First-principles data

Q: What does r²SCAN+SOC give for a neutral Pt-on-Al antisite in MgPt2Al (space group P4/mmm) (32-atom cell, from the pure elements)?
A: The E_f is 2.05 eV.

Q: What does DFT-LDA give for Sr2CuAgZn (space group Cm)?
A: The DOS within ~0.4 eV of E_F is 0.564 states/eV per atom.